ScF3 bulk phase (Pm-3m), etch reaction ScF3(s) + 3 Hacac(g) → Sc(acac)3(g) + 3 HF(g) | r2SCAN+rVV10 | overall energy of reaction per atom etched: 2.48 eV
(2×1) Si(100) with one hydrogen atom chemisorbed on each atom of the surface dimers, etch step (*O)2(*SiH)SiH + F2(g) → (*O)(*SiH)SiHF + *OF (F2 breaking the Si-O back bond; O inserted in two of its back bonds), 1.18 nm² surface cell | RPBE//r2SCAN+rVV10 (remark: not checked against measurements) | ΔE (separated reactants → product): -1.32 eV
SiH2N(C(CH3)(NCH3))(CH3) on CoSi2(111) with Si termination | rev-vdW-DF2 | Bader charge on the adsorbate (net): -0.14 e | ΔΦ upon adsorption (1 adsorbate per 1.12 nm²): -1.35 eV | highest harmonic vibrational frequency of the adsorbate: 3067 cm⁻¹
amorphous In-Ga-Zn-O (In:Ga:Zn = 2:3:1), O atom (bonded to 2 In and 1 Ga at 1.80 to 2.18 Å), undefected host, quenched structure no. 1 | HSE06 on r2SCAN geometries (remark: such values missed their lab check; a learned potential made the glass) | ¹⁷O NMR quadrupolar coupling parameter C_Q: 4.33 MHz
α-quartz silica, Pt replacing Si (Pt_Si), charge +1, spin 1/2, about C2 symmetry, nucleus: Pt with 4 O at 1.83 to 1.89 Å, part of the defect and with the most spin | PBEsol on HSE06 geometries (remark: transition-metal guests' couplings missed their lab check; the ground state is unsure; the orbital term is left out, and may be large) | axial hyperfine parameter b for platinum-195 (defined by A∥ = a + 2b): -79.5 MHz
first intermediate in the aqueous cleavage of the Si-N bond of Si(OSiH3)3-NHSiH3 (a cluster model of silicon oxynitride) by water (helped by H3PO4), 3 further explicit waters, etchant at 1 mol/L, associative path; at this point: adduct | B3LYP-D4/C-PCM | Si(central)–N(leaving) bond length: 1.958 angstrom
bare Mo(110), reaction [C6H5N]H* + Mo(NMe2)4 → [C6H5N]Mo(NMe2)3* + HNMe2 (Mo(NMe2)4 = tetrakis(dimethylamido)molybdenum) at a full inhibitor layer of aniline (bound by aniline → C6H6N* + ½ H2; 2.6 per nm²), less one molecule per cell,, 1.54 nm² cell | r2SCAN+rVV10 (remark: not checked against measurements; an unconfirmed saddle; its electronic state is in doubt) | activation energy from the adsorbed state: 0.26 eV
layered hexagonal phase of AlN with a gadolinium cation fraction of 33.3%, constrained to stay flat, -1% biaxial strain relative to the wurtzite phase's (0001) plane, one Al32Gd16N48 SQS cell | DFT (PBEsol) (remark: not checked against measurements) | ΔE relative to the wurtzite film: 394.8 meV per formula unit
F* + SiH4* → HF* + SiH3* on Ru/Si-terminated CsCl-type RuSi(110) | optB88-vdW//rev-vdW-DF2 (remark: the same calculation in rev-vdW-DF2 missed its lab check) | reaction barrier referenced to the separately adsorbed reactants: 1.38 eV
amorphous InGaZnO4 generated with a cooling rate of 270 K/ps, O atom (bonded to 2 In and 2 Zn; 3.45 Å from the defect) at an O vacancy (charge 0; the missing O was bonded to 1 In, 1 Ga and 2 Zn; nearest metals Zn at 1.8 Å, Ga at 1.9 Å, In at 2.0 Å, Zn at 2.5 Å and Zn at 3.7 Å) | LAK on r2SCAN geometries (remark: such values missed their lab check; a learned potential made the glass; the sign means little, as η is near 1) | ¹⁷O NMR quadrupolar coupling parameter C_Q: -3.13 MHz
lanthanum-doped tetragonal ZrO2 (space group P42/nmc) with La on 18.8% of its cation sites and compensating vacancies on 4.69% of its O sites, σ = 0, single SQS configuration, Zr26La6O61 | r2SCAN+rVV10 (remark: not checked against measurements; the tetragonal cell is distorted, and is tetragonal only on average; nearer to cubic than to tetragonal) | calculated band gap (counting any defect levels): 4.04 eV
Si–H bond scission by HF2⁻(aq) in the SiGe model cluster SiH2(GeH3)–H, 3 additional explicit H₂O, etchant at 1 mol L⁻¹, associative reaction path | B3LYP-D4/C-PCM (remark: this method missed its lab check) | free energy rise between the two structures that determine the ωB97M-V barrier (25 °C): 90.1 kJ mol⁻¹
the reaction TiCp(NH)Cl2* → Ti(HCl)CpNCl* on N/Ti-terminated TiN(100) | harmonic transition-state theory on rev-vdW-DF2 (remark: this method missed its lab check on barriers; only an estimate, as no saddle converged) | log10 of the rate constant of the forward reaction in s⁻¹ at 200 °C: -13.5 | log10 of the rate constant of the forward reaction in s⁻¹ at 300 °C: -8.6 | log10 of the rate constant of the forward reaction in s⁻¹ at 400 °C: -5.1 | lg(k_rev/s⁻¹) at 300 °C: 13.1
Al3Ti (titanium trialuminide) (I4/mmm, tetragonal), Ti_Al–V_Al defect complex, TiAl3 prototype, Pearson symbol tI8 | DFT (r2SCAN) (remark: not checked against measurements; its lowest form is Ti vacancy plus 2 × Ti on Al's site; uses lower magnetic states in which it wasn't relaxed) | in-plane migration volume ΔV_m (basal plane): 4.6 Å³ | in-plane attempt frequency ν* (Vineyard), basal plane: 9.4 THz | magnitude of the imaginary frequency at the saddle point for basal-plane migration: 4.7 THz
organosilicate glass (SiCOH) with CH3/Si = 1 (Si22C22O33H66 model), one HF molecule | transition-state theory on rev-vdW-DF2 on r2SCAN+rVV10 geometries (remark: not checked against measurements; the glass is a bond-switching model; may hold only below about 10^3 Pa; uncertain by an order of magnitude or more; a real film may be far more permeable; in some cells a lower path may be missing, or one of the path's saddles is unconfirmed, so the barrier may be too low, or the top is approximate, as no saddle converged) | log₁₀[P/(mol m⁻¹ s⁻¹ Pa⁻¹)] for the dilute gas at 25 °C, 5-cell median: -14.4
short-circuited SrRuO3/BaTiO3/SrRuO3 (001) capacitor with a tetragonal P4mm film and RuO2-terminated electrodes, t_FE = 21 cation layers, BaO-terminated, cubic perovskite SrRuO3 strained to the FE lattice, sharp interfaces, single domain | PBEsol with a finer k-mesh on r2SCAN+rVV10 geometries (remark: the same calculation in HSE06 missed its lab check; sensitive to spin; a band edge is near the Fermi level in r2SCAN+rVV10, so carriers may spill into the film) | electron SBH at the interface on the tail side of the polarization vector: 0.82 eV | φ_Bn at the interface where P points from the film into the electrode: 0.06 eV | Φ_p (P pointing away from the interface): 0.98 eV | Φ_p (P pointing toward the interface): 1.75 eV